Simulation summary

Within HSEsol, Hf2SnV2Te10 in P-3m1 is found to have a net magnetization of 0.23 μB/atom.